Q: What does r2SCAN+rVV10 give for Na2K2SiSe4 in #72?
A: The E_form is -1.17 eV/atom.

Task: estimate the r2SCAN+rVV10 result for AuLu2KO4 in #164.
Answer: E_form -2.76 eV/atom

Task: estimate the DFT-r2SCAN result for ThIr2Be2 in I4/mmm (no spin).
Answer: E_form -0.77 eV/atom

Q: What does optB86b-vdW give for ordered Se2I0.5Br0.5 in #1?
A: The E_form is 0.01 eV/atom.

Task: estimate the DFT-PBE result for orthorhombic perovskite OsNaO3.
Answer: E_form -1.25 eV/atom

Task: estimate the DFT-r2SCAN result for CoLa2GeSb in #129.
Answer: E_form -0.91 eV/atom

Q: What does DFT-r2SCAN give for DyLi3S3 in #162?
A: The E_form is -1.82 eV/atom.

Q: What does r2SCANh give for LaCuOSe in P4/nmm?
A: The E_form is -2.29 eV/atom.

Q: What does r2SCAN+U give for V3Mn2O8 in #148?
A: The E_form is -2.29 eV/atom.

Q: What does DFT-PBE give for BiSnTi6 in #200 (NSP calculation)?
A: The E_form is -0.20 eV/atom.

Q: What does r2SCANh give for ilmenite BiNaO3 in #148?
A: The E_form is -1.24 eV/atom.

Task: estimate the r2SCANh result for AuYO2 in #166.
Answer: E_form -2.46 eV/atom